- NiMnP [P-62m], -3.6% (0001) biaxial strain: LDA net moment 0.0 μB per atom